2-atom Ta cluster on CH₃-terminated Si(111), with one CH₃ per top-layer Si atom, lowest-energy structure found, unreacted with the surface; HSE06+D3(BJ)//r2SCAN+rVV10 (remark: the same calculation in r2SCAN+rVV10 missed its lab check; rests on an intact structure that is metastable against reacting with the surface; a lower structure may have been missed); E_b/n relative to isolated gas-phase atoms (positive = bound): 2.37 eV
adsorbed tin cluster of 2 atoms on clean α-Al₂O₃(0001), lowest-energy structure found, unreacted with the surface; rev-vdW-DF2 (remark: the same calculation in r2SCAN+rVV10 missed its lab check; the program warned about an electronic state); E_b/n relative to isolated gas-phase atoms (positive = bound): 2.47 eV